Computed values

## Sn4CuAu3 in C2/m, (100)-oriented surface, 5.4 Å film
DFT (PBEsol) results
density of states within about 0.2 eV of the Fermi energy: 0.476 states/eV per atom

## MnP-type ZrTe in Pnma
optB88-vdW results
density of states within about 0.2 eV of the Fermi energy: 0.405 states/eV per atom